Simulation summary

With r2SCAN meta-GGA, we obtain for MgAg2Ge in P4/mmm a field gradient Vzz (Ge) of 5.80 ×10²¹ V/m², a field gradient's asymmetry (Ge) of 0.00, a quadrupole coupling size (Ge) of 27.5 MHz and a highest NQR line (Ge) of 4.58 MHz.
Calculations on Eu2Zn(BO3)2 in C2/m with r2SCAN meta-GGA yield a field gradient Vzz (Eu) of 8.35 ×10²¹ V/m², a field gradient's asymmetry (Eu) of 0.33, a quadrupole coupling size (Eu) of 182 MHz, a highest NQR line (Eu) of 53.5 MHz, a field gradient Vzz (Zn) of 6.54 ×10²¹ V/m² and a field gradient's asymmetry (Zn) of 0.28.
Calculations on Zr2SnGeTe2 in P-4m2 with r2SCAN meta-GGA yield a field gradient Vzz (Ge) of -11.6 ×10²¹ V/m², a field gradient's asymmetry (Ge) of 0.00, a quadrupole coupling size (Ge) of 54.8 MHz, a highest NQR line (Ge) of 9.14 MHz, a field gradient Vzz (Te) of -2.98 ×10²¹ V/m² and a field gradient's asymmetry (Te) of 0.01.
With r2SCAN meta-GGA, we obtain for SbP4O12 in C2/c a field gradient Vzz (Sb) of -10.9 ×10²¹ V/m², a field gradient's asymmetry (Sb) of 0.49, a quadrupole coupling size (Sb) of 143 MHz and a highest NQR line (Sb) of 41.3 MHz.
Calculations on C28H28O2P2 in P-1 with r²SCAN+rVV10 yield a field gradient Vzz (P) of -1.74 ×10²¹ V/m², a field gradient's asymmetry (P) of 0.44, a field gradient Vzz (O) of 8.39 ×10²¹ V/m², a field gradient's asymmetry (O) of 0.09, a quadrupole coupling size (O) of 5.19 MHz and a highest NQR line (O) of 1.56 MHz.
With r²SCAN+U, we obtain for ZnCoF6 in R-3 a field gradient Vzz (Zn) of -0.70 ×10²¹ V/m², a field gradient's asymmetry (Zn) of 0.00, a quadrupole coupling size (Zn) of 2.06 MHz, a highest NQR line (Zn) of 0.618 MHz, a field gradient Vzz (Co) of 14.0 ×10²¹ V/m² and a field gradient's asymmetry (Co) of 0.00.
With r2SCAN meta-GGA, we obtain for NiIr2 in Immm a field gradient Vzz (Ni) of -2.75 ×10²¹ V/m², a field gradient's asymmetry (Ni) of 0.56, a quadrupole coupling size (Ni) of 10.8 MHz and a highest NQR line (Ni) of 5.65 MHz.
With r2SCAN meta-GGA, we obtain for Pd7GaP2 in I4/mmm a field gradient Vzz (Ga) of -0.78 ×10²¹ V/m², a field gradient's asymmetry (Ga) of 0.00, a quadrupole coupling size (Ga) of 3.21 MHz, a highest NQR line (Ga) of 1.61 MHz, a field gradient Vzz (P) of -0.50 ×10²¹ V/m² and a field gradient's asymmetry (P) of 0.00.
With r²SCAN+rVV10, we obtain for Zn2PI in I-42d a field gradient Vzz (I) of -7.33 ×10²¹ V/m², a field gradient's asymmetry (I) of 0.00, a quadrupole coupling size (I) of 122 MHz and a highest NQR line (I) of 36.6 MHz.
Calculations on Y2Pt9Al16 in Immm with r2SCAN meta-GGA yield a field gradient Vzz (Y) of -4.22 ×10²¹ V/m² and a field gradient's asymmetry (Y) of 0.22.
With r2SCAN meta-GGA, we obtain for Ca2Rh3Ga5 in Ibam a field gradient Vzz (Ca) of 1.92 ×10²¹ V/m², a field gradient's asymmetry (Ca) of 0.45, a quadrupole coupling size (Ca) of 1.90 MHz and a highest NQR line (Ca) of 0.398 MHz.
Calculations on Cs2KCrBr6 in Fm-3m with r²SCAN+U+rVV10 yield a field gradient Vzz (Cs) of 0.00 ×10²¹ V/m², a field gradient Vzz (K) of 0.00 ×10²¹ V/m², a field gradient Vzz (Cr) of 0.00 ×10²¹ V/m², a field gradient Vzz (Br) of 24.7 ×10²¹ V/m², a field gradient's asymmetry (Br) of 0.00 and a quadrupole coupling size (Br) of 185 MHz.
Calculations on LaY4Al2 in R-3m with r2SCAN meta-GGA yield a field gradient Vzz (La) of 6.41 ×10²¹ V/m², a field gradient's asymmetry (La) of 0.00, a quadrupole coupling size (La) of 31.9 MHz, a highest NQR line (La) of 6.84 MHz, a field gradient Vzz (Al) of -0.07 ×10²¹ V/m² and a field gradient's asymmetry (Al) of 0.00.
Calculations on Sr4GeN4 in C2/c with r2SCAN meta-GGA yield a field gradient Vzz (Ge) of -2.05 ×10²¹ V/m², a field gradient's asymmetry (Ge) of 0.90, a quadrupole coupling size (Ge) of 9.71 MHz and a highest NQR line (Ge) of 1.51 MHz.
Calculations on MnInIBr2 in P2_1/m with r²SCAN+U+rVV10 yield a field gradient Vzz (Mn) of -0.41 ×10²¹ V/m², a field gradient's asymmetry (Mn) of 0.97, a quadrupole coupling size (Mn) of 3.29 MHz, a highest NQR line (Mn) of 0.875 MHz, a field gradient Vzz (In) of 2.78 ×10²¹ V/m² and a field gradient's asymmetry (In) of 0.76.
With r²SCAN+U, we obtain for Ca2NiNb2O8 in C2/c a field gradient Vzz (Ca) of 4.33 ×10²¹ V/m², a field gradient's asymmetry (Ca) of 0.72, a quadrupole coupling size (Ca) of 4.27 MHz, a highest NQR line (Ca) of 0.865 MHz, a field gradient Vzz (Ni) of -2.16 ×10²¹ V/m² and a field gradient's asymmetry (Ni) of 0.06.